Computed values

[r2SCAN meta-GGA] CrPt2Pd [P4/mmm]: N(E) within ~0.4 eV of EF = 1.151 states/eV per atom, spin polarization ratio near the Fermi energy = 42.70 %, maximum zone-centre phonon frequency ω_max of the modelled cell = 232.9 cm-1, max. atomic spin moment ms = 3.245 μB
[DFT-LDA] ScZn2 [Imma], at the lattice parameters of TmZn2: N(E) within ~0.4 eV of EF = 0.771 states/eV per atom